Crystal, Space group, Case, Theory, Remark, Result
lanthanum zirconium tantalum oxide (LaZrTaO6), "P4_2nm, #102", -, SevenNet-l3i5 (machine-learned potential), -, lowest zone-center optical phonon frequency (negative if imaginary) 28.35 cm^-1
strontium lead telluride (SrPb5Te6), "C2/m, #12", 4.5 GPa, DFT (r2SCAN), without LO-TO splitting, highest phonon wavenumber at q = 0 (without LO–TO splitting) 147 cm^-1
CoPt2Al4, R-3m, -, DFT (PBEsol), -, average DOS within approximately ±0.2 eV of the Fermi level 0.184 states/eV per atom; VRH shear modulus G 85.20 GPa; VRH Young's modulus 219.1 GPa; elastic stiffness c11 290.9 GPa; elastic stiffness c12 117.8 GPa; elastic stiffness c13 109.1 GPa
sodium indium bromide (Na2In3Br5), "C2/m, #12", -, DFT (r2SCAN), -, a 14.61 Å; b 4.442 Å; c lattice constant 11.50 Å; calculated density 4.083 g/cc; mean NN distance 3.034 Å; angle β between the conventional lattice vectors a and c 120.5 degrees